Simulation summary

Ag₃In₈Ga in Pm3̄m by DFT (r2SCAN) => per-atom electron population of the occupied Ga(4s) states 1.1, mean energy of the filled gallium 4s states measured from the Fermi level -6.53 eV, per-atom electron population of the occupied Ga(4p) states 2.3, mean energy of the filled gallium 4p states measured from the Fermi level -3.64 eV
V₂RhIr₅ in Amm2 by DFT (r2SCAN) => per-atom electron population of the occupied V(3d) states 3.8, mean energy of the filled vanadium 3d states measured from the Fermi level -2.47 eV, per-atom electron population of the occupied Rh(4d) states 8.2, mean energy of the filled rhodium 4d states measured from the Fermi level -3.45 eV, per-atom electron population of the occupied Ir(5d) states 7.8, mean energy of the filled iridium 5d states measured from the Fermi level -3.82 eV
MgZn in Pnma by DFT (r2SCAN) => per-atom electron population of the occupied Zn(3d) states 10, mean energy of the filled zinc 3d states measured from the Fermi level -7.71 eV
NiH₄I₂O₁₀·6H₂O in P2₁/c by r²SCAN+rVV10 => per-atom electron population of the occupied O(2p) states 4.9, VBM-referenced center of mass of the occupied O 2p partial DOS -4.15 eV
RhPdSn₂ in Pmc2₁ by DFT (r2SCAN) => per-atom electron population of the occupied Sn(5p) states 2.5, mean energy of the filled tin 5p states measured from the Fermi level -3.32 eV
PbZrF₆ in Cmme by DFT (r2SCAN) => per-atom electron population of the occupied F(2p) states 5.6, VBM-referenced center of mass of the occupied F 2p partial DOS -2.53 eV
BaMg₉Ag₂ in I4₁/amd by DFT (r2SCAN) => per-atom electron population of the occupied Ba(5p) states 6.0, mean energy of the filled barium 5p states measured from the Fermi level -13.90 eV, per-atom electron population of the occupied Ag(4d) states 9.9, mean energy of the filled silver 4d states measured from the Fermi level -5.15 eV
BaIn2Sb in P4mm by r²SCAN+rVV10 => per-atom electron population of the occupied Ba(5p) states 6.0, mean energy of the filled barium 5p states measured from the Fermi level -14.04 eV, per-atom electron population of the occupied In(5s) states 1.4, mean energy of the filled indium 5s states measured from the Fermi level -4.81 eV, per-atom electron population of the occupied In(5p) states 1.9, per-atom electron population of the occupied Sb(5s) states 1.7
MnAu₄ in Immm by DFT (r2SCAN) => per-atom electron population of the occupied Mn(3d) states 5.5, mean energy of the filled manganese 3d states measured from the Fermi level -3.41 eV, per-atom electron population of the occupied Au(5d) states 9.7, mean energy of the filled gold 5d states measured from the Fermi level -4.55 eV
Mg4ZnGa in R-3m by DFT (r2SCAN) => per-atom electron population of the occupied Zn(3d) states 10, mean energy of the filled zinc 3d states measured from the Fermi level -7.47 eV, per-atom electron population of the occupied Ga(4s) states 1.7, mean energy of the filled gallium 4s states measured from the Fermi level -6.27 eV, per-atom electron population of the occupied Ga(4p) states 3.9, mean energy of the filled gallium 4p states measured from the Fermi level -1.89 eV
Ba₂AuSi in Cmcm by DFT (r2SCAN) => per-atom electron population of the occupied Ba(5p) states 6.0, mean energy of the filled barium 5p states measured from the Fermi level -14.11 eV, per-atom electron population of the occupied Au(5d) states 9.8, mean energy of the filled gold 5d states measured from the Fermi level -4.83 eV, per-atom electron population of the occupied Si(3p) states 3.5, mean energy of the filled silicon 3p states measured from the Fermi level -2.03 eV
CoAgZn₆ in P4/mmm by DFT (r2SCAN) => per-atom electron population of the occupied Co(3d) states 8.0, mean energy of the filled cobalt 3d states measured from the Fermi level -2.31 eV, per-atom electron population of the occupied Ag(4d) states 9.8, mean energy of the filled silver 4d states measured from the Fermi level -5.80 eV, per-atom electron population of the occupied Zn(3d) states 10, mean energy of the filled zinc 3d states measured from the Fermi level -7.94 eV